Crystal & System & Method & Remark & Quadrupole coupling C_Q of ¹⁷O [MHz] \\
\hline
a-InGaZnO4 (low density, 5.24 g/cc) & O atom (bonded to 3 In and 1 Ga at 1.89 to 2.29 Å), defect-free, melt-quenched sample 6 & HSE06 on r²SCAN geometries & such values missed their lab check; a learned potential made the glass & 2.37 \\